r2SCAN+rVV10 predicts that one Pt atom on free-standing monolayer 1H-MoS2 with O in place of one S of the upper face (where it lands from above) has a Bader effective charge of Pt, positive for electron loss of 0.07 e, a Hirshfeld atomic spin moment, Pt of 0.00 μB, a total magnetic moment of 0 μB, a nearest-neighbour Pt–S distance of 2.18 Å and a nearest-neighbour Pt–Mo distance of 2.79 Å.